First-principles data

Calculations on Ba2Pd3Zn in Pmm2 with r2SCAN yield an electric field gradient V_zz at Zn of 8.63 ×10²¹ V/m², a Zn-site field-gradient asymmetry parameter of 0.06, a Zn quadrupolar coupling constant C_Q (absolute value) of 25.5 MHz and a highest Zn NQR frequency of 7.63 MHz.